Calculations on Bi on S's site in Ge4Se3S (space group P-1) (an ordered alloy) with HSE06 (remark: may be too deep; spin-orbit coupling matters here, and is left out; not checked against measurements) yield a (0/1−) acceptor level above the valence band of 0.47 eV and a (0/1−) acceptor level below the conduction band of 0.99 eV.

Calculations on the aqueous oxidation of the Ge-Ge bond of GeH3-GeH3 (a cluster model of germanium) by H2SO5 (one-step oxidation by 1 molar preassociated etchant with 3 added explicit waters) with LC-ωPBE-D3(BJ)/SMD//B3LYP-D4 (remark: this method missed its lab check; B3LYP-D4 and ωB97M-V disagree, so the saddle may be misplaced; ωB97M-V's barriers for Ge and SiGe are far above those from measured etch rates) yield a ΔG‡(25 °C, largest rise from reactants or any earlier minimum) of 174.6 kJ/mol and a base-10 logarithm of the per-bond Eyring rate in s⁻¹ at 25 °C and a pre-associated etchant concentration of 1 mol L⁻¹ of -17.8.

Calculations on a lone W adatom on the Mg-alloyed Cu(100) surface, with Mg in 25% of top-layer sites with r²SCAN+rVV10 (remark: not checked against measurements; a lower route may have been missed; the adatom is metastable, as it's lower once it enters or rearranges the surface; functionals disagree on its spin; the added element's arrangement is assumed) yield a lowest hopping diffusion barrier of 0.767 eV and an exchange diffusion barrier with a surface atom of 0.563 eV.

Calculations on Ce(NO2)(H2O)7²⁺ (aq) (distorted capped square antiprismatic, doublet, ligand bound by 2 O; ligand, in any protonation state: nitrite) with ωB97M-V/SMD//B3LYP-D4 with no outer waters yield an IAO charge on Ce of 1.48 e, an IAO charge on the NO2 ligand of -0.64 e, a ⟨q_IAO⟩ of the H₂O ligands of 0.17 e, a highest IAO charge on any H atom of 0.430 e and a spin population ρs(Ce) of 1.01.